r2SCAN+rVV10 gives the reaction C2H5S2* → C2H4 + HS* + S* at a full inhibitor layer of 1,2-ethanedithiol (bound by ethanedithiol → C2H5S2* + ½ H2; 3.4 per nm²) on bare TiN(100) (1.78 nm² cell) (remark: a structure isn't fully relaxed; the reference surface relaxed to a lower form) a d$_{TS}$(S–C) of the bond cleaved in the reaction of 2.42 Å, a lower bound on the magnitude of the imaginary vibrational frequency at the transition state of 471 cm⁻¹ and an E$_a$(with ZPE) − E$_a$(without ZPE) of -0.13 eV.